Within DFT-r2SCAN, Sn₃TiS₄Se₄ in R3m, #160 (remark: doubtful: it includes the strain energy of another functional's geometry) is found to have a formation energy of -0.64 eV per atom.

A neutral N_Al center in GaAl₃N₄ in Pm3̄m, #221 (pure-element reservoirs, 32-atom supercell) was studied in DFT-PBEsol, where its formation energy equals 8.76 eV.

A sheet of alpha-SnO in P4/nmm (1 layer) was studied in DFT (LDA), where its ionization potential equals 5.48 eV. Measurements on SnO (P4/nmm) find an ionisation energy of 4.65 eV (film, p-type, measured in air, photoelectron spectroscopy in air).

The (11-20) surface of PdNi in P-6m2 (8.1 Å film) was studied in RPBE, where its density of states within about 0.2 eV of the Fermi level equals 1.585 states/eV per atom, its spin polarisation near the Fermi level equals -73.79 % and its largest spin moment on one atom equals 0.935 μB.

Within DFT-PBEsol, the (112̄0) face of Al₂AsSb in P3m1, #156 (8.4 Å thin film) is found to have an ionization potential of 5.17 eV.

A Cl_S center (next to 3 Mo) in MoTaS₂Se₂ in P3m1, #156 (-1.5% equibiaxial strain parallel to (0001), Cl doping level 12.5%) was studied in vdW-DF-cx (remark: doubtful: the average over energy may be far from the value at the Fermi level itself, and can even change the other way), where its density of states within about 0.4 eV of the Fermi level equals 0.462 states/eV per atom.

Within DFT (LDA), the (001) face of wolframite NbInO₄ (7.7 Å thin film) is found to have an ionization potential of 6.71 eV.

A freestanding sheet of Bi₂Sb₂SeTe₅ in Pm, #6 (layer count 3) was studied in rVV10 (remark: doubtful), where its electron affinity equals 4.74 eV.